Simulation summary

[DFT (PBE)] rhombohedral germanium telluride (remark: without LO-TO splitting): ω_max(Γ) = 138 cm-1; vs expt.: highest zone-centre phonon = 140 cm⁻¹ (rhombohedral, A1 mode, Raman)